Calculated properties

At the optB86b-vdW on r2SCAN geometries level, Ag impurity in dimolybdenum carbide (Pbcn) (rich limits set by the pure elements or spontaneous vacancies, ignoring other compounds) (remark: the same calculation in r2SCAN missed its lab check) shows an activation energy for Mo-vacancy-mediated diffusion at equilibrium under Mo-rich conditions, referenced to the most stable site of 5.25 eV and an equilibrium activation energy Q for diffusion via Mo vacancies in the C-rich limit, measured from its lowest-energy site of 4.97 eV.